one Al adatom on the Ti(0001) surface biaxially compressed by 1.5%; PBEsol (remark: the program warned about an electronic state); distance to the nearest Ti atom (at its lowest site): 2.54 Å; height above the clean surface's outermost atom (at its lowest site): 1.97 Å; magnitude of its Hirshfeld spin moment (at its lowest site): 0.01 μB